## *SiHI → *SiH + *I on CoSi2(111) (Si-terminated)
RPBE//rev-vdW-DF2 results
activation energy from the adsorbed reactant: 0.55 eV